Calculated properties

compound & space group & case & functional & remark & result \\
\hline
cubic niobium aluminum antimonide (Nb6AlSb) & Pm-3, no. 200 & on the lattice of Nb6AlAs & GGA-PBEsol & - & mean distance to the nearest neighbour 2.591 Å; mean distance from the Sb site to its 12 nearest neighbours 2.868 Å \\
SnMgO2 & Imma & +3% biaxial strain in the (001) plane, other dimensions held & rev-vdW-DF2 & - & mean distance to the nearest neighbour 2.094 Å; shortest distance from O to its first shell of neighbours 2.036 Å; longest distance from O to its first shell of neighbours 2.268 Å \\
tetragonal Ti-Co-Ag-Al compound TiCoAgAl & P4mm, no. 99 & -3.6% biaxial strain in the (001) plane, other dimensions held & GGA-PBEsol & - & mean distance to the nearest neighbour 2.493 Å; shortest distance from Al to its first shell of neighbours 2.398 Å; longest distance from Al to its first shell of neighbours 2.961 Å \\
NbSiC2 & R3m & +6.75% shear strain between [1-100] and [11-20] & GGA-PBE & - & mean distance to the nearest neighbour 1.951 Å; shortest distance from Si to its first shell of neighbours 1.904 Å; longest distance from Si to its first shell of neighbours 1.960 Å \\
tetragonal BaMnAsBi & I-4m2, no. 119 & on the lattice of BaMnSbBi & GGA-PBE & - & mean distance to the nearest neighbour 3.048 Å; mean distance from the As site to its 4 nearest neighbours 2.634 Å \\
cubic trigermanium tetranitride & I-43d, no. 220 & +1.5% biaxial strain in the (111) plane, other dimensions held & GGA-PBEsol & - & mean distance to the nearest neighbour 1.860 Å; shortest distance from N to its first shell of neighbours 1.858 Å; longest distance from N to its first shell of neighbours 1.868 Å \\
monoclinic tantalum platinum selenide (TaPtSe4) & C2/c, no. 15 & +1.5% uniaxial strain along [010], other dimensions held & PBE+D3(BJ) & - & mean distance to the nearest neighbour 2.513 Å; shortest distance from Se to its first shell of neighbours 2.498 Å; longest distance from Se to its first shell of neighbours 2.672 Å \\
orthorhombic gold tin antimonide (AuSn8Sb) & C222, no. 21 & +1.5% biaxial strain in the (010) plane, other dimensions held & GGA-PBEsol & - & mean distance to the nearest neighbour 2.920 Å \\
cubic AgCs2AsCl6 & Fm-3m, no. 225 & on the lattice of Cs2AgSbCl6 & GGA-PBE & - & mean distance to the nearest neighbour 2.848 Å; mean distance from the As site to its 6 nearest neighbours 2.564 Å \\
enargite-type copper(I) tetrathiophosphate & - & +6.75% shear strain between [100] and [001] & GGA-PBEsol & - & mean distance to the nearest neighbour 2.152 Å; shortest distance from Cu to its first shell of neighbours 2.240 Å; longest distance from Cu to its first shell of neighbours 2.300 Å \\
cubic palladium monogermanide & P2_13, no. 198 & on the lattice of CoGe & GGA-PBE & - & mean distance to the nearest neighbour 2.474 Å; mean distance from the Pd site to its 13 nearest neighbours 2.658 Å \\
orthorhombic Au-Ag-Sn compound Au2AgSn & Amm2, no. 38 & +4.5% uniaxial strain along [001], other dimensions held & GGA-PBEsol & - & mean distance to the nearest neighbour 2.919 Å; shortest distance from Au to its first shell of neighbours 2.902 Å; longest distance from Au to its first shell of neighbours 3.255 Å \\
BaSnHf2O6 & Amm2 & +1.5% uniaxial strain along [100], other dimensions held & GGA-PBE & - & mean distance to the nearest neighbour 2.166 Å; shortest distance from Ba to its first shell of neighbours 2.881 Å; longest distance from Ba to its first shell of neighbours 3.093 Å \\
C14 Laves phase Fe2Ti & P6_3/mmc, no. 194 & -2.4% biaxial strain in the (0001) plane, other dimensions held & LDA & - & mean distance to the nearest neighbour 2.349 Å; shortest distance from Ti to its first shell of neighbours 2.632 Å; longest distance from Ti to its first shell of neighbours 2.774 Å \\
tetragonal lanthanum palladium germanide (LaPd2Ge2) & I4/mmm, no. 139 & +4.5% shear strain between [100] and [001] & r²SCAN & - & mean distance to the nearest neighbour 2.663 Å; shortest distance from La to its first shell of neighbours 3.245 Å; longest distance from La to its first shell of neighbours 3.456 Å \\
tetragonal GaSbP2 & P-4m2, no. 115 & on the lattice of GaAlP2 & GGA-PBE & - & mean distance to the nearest neighbour 2.326 Å; mean distance from the Sb site to its 4 nearest neighbours 2.525 Å \\
TiGeO4 & P21/c & -4.5% uniaxial strain along [100], other dimensions held & GGA-PBEsol & - & mean distance to the nearest neighbour 1.868 Å; shortest distance from O to its first shell of neighbours 1.845 Å; longest distance from O to its first shell of neighbours 1.931 Å \\
Sb4STe5 & Pm & +3% uniaxial strain along [001], other dimensions held & PBE+D3(BJ) & - & mean distance to the nearest neighbour 2.914 Å; shortest distance from Te to its first shell of neighbours 2.971 Å; longest distance from Te to its first shell of neighbours 3.230 Å \\
rhombohedral magnesium cadmium zinc selenide (Mg2Cd4ZnSe7) & R3m, no. 160 & +3% uniaxial strain along [0001], other dimensions held & GGA-PBEsol & - & mean distance to the nearest neighbour 2.595 Å; shortest distance from Zn to its first shell of neighbours 2.474 Å; longest distance from Zn to its first shell of neighbours 2.552 Å \\
hexagonal Be-Os compound Be2Os & P6_3/mmc, no. 194 & on the lattice of Be2Fe & GGA-PBEsol & - & mean distance to the nearest neighbour 2.174 Å; mean distance from the Os site to its 16 nearest neighbours 2.447 Å \\
Hg2Ga2SSe3 & - & sheet & GGA-PBE & - & mean distance to the nearest neighbour 2.551 Å; height between the outermost atoms 4.920 Å; lattice constant a 4.013 Å; lattice constant b 6.990 Å; mean distance from the Hg site to its 4 nearest neighbours 2.577 Å \\
SnSi2 & Cm & on the lattice of GeSi2 & GGA-PBEsol & - & mean distance to the nearest neighbour 2.312 Å; mean distance from the Sn site to its 4 nearest neighbours 2.474 Å \\
monoclinic manganese iron boride (MnFe3B4) & Pm, no. 6 & +2% biaxial strain in the (001) plane, other dimensions held & GGA-PBEsol & - & mean distance to the nearest neighbour 1.982 Å; shortest distance from Fe to its first shell of neighbours 2.138 Å; longest distance from Fe to its first shell of neighbours 2.212 Å \\
AuAlAsBr & R3m & on the lattice of AuAlAsCl & GGA-PBE & - & mean distance to the nearest neighbour 2.414 Å; mean distance from the Br site to its first shell of neighbours 2.432 Å \\
hexagonal hafnium vanadium carbide (HfV4C3) & P6_3/mmc, no. 194 & +2% uniaxial strain along [0001], other dimensions held & r²SCAN & - & mean distance to the nearest neighbour 2.158 Å; shortest distance from C to its first shell of neighbours 2.006 Å; longest distance from C to its first shell of neighbours 2.104 Å \\
tin zirconium telluride (SnZrTe4) & - & free-standing 2D crystal, +1% biaxial strain in its plane & GGA-PBE & - & mean distance to the nearest neighbour 2.930 Å; height between the outermost atoms 3.542 Å; shortest distance from Te to its first shell of neighbours 2.919 Å; longest distance from Te to its first shell of neighbours 3.069 Å \\
cubic Pd-Mg compound PdMg & Pm-3m, no. 221 & on the lattice of PdAl & r²SCAN & - & mean distance to the nearest neighbour 2.643 Å; mean distance from the Mg site to its 8 nearest neighbours 2.643 Å \\
HfZrNb2O8 & P2 & on the lattice of HfZrTi2O8 & r²SCAN & - & mean distance to the nearest neighbour 1.964 Å; mean distance from the Nb site to its 6 nearest neighbours 2.026 Å \\
trigonal strontium manganese arsenide (SrMn2As2) & P-3m1, no. 164 & +2% biaxial strain in the (0001) plane, other dimensions held & GGA-PBEsol & not the ground state & mean distance to the nearest neighbour 2.530 Å; shortest distance from Mn to its first shell of neighbours 2.385 Å; longest distance from Mn to its first shell of neighbours 2.450 Å \\
CuPt-ordered In0.5Ga0.5Sb & - & +2% biaxial strain in the (11-20) plane, other dimensions held & GGA-PBEsol & - & mean distance to the nearest neighbour 2.729 Å; shortest distance from Sb to its first shell of neighbours 2.688 Å; longest distance from Sb to its first shell of neighbours 2.866 Å \\
PbSi4C5 & R3m & +2.4% biaxial strain in the (0001) plane, other dimensions held & GGA-PBE & - & mean distance to the nearest neighbour 1.929 Å; shortest distance from Si to its first shell of neighbours 1.854 Å; longest distance from Si to its first shell of neighbours 1.996 Å \\
cubic lithium magnesium germanide (LiMg2Ge) & Fm-3m, no. 225 & on the lattice of LiAg2Ge & GGA-PBE & - & mean distance to the nearest neighbour 2.785 Å; mean distance from the Mg site to its 8 nearest neighbours 2.785 Å \\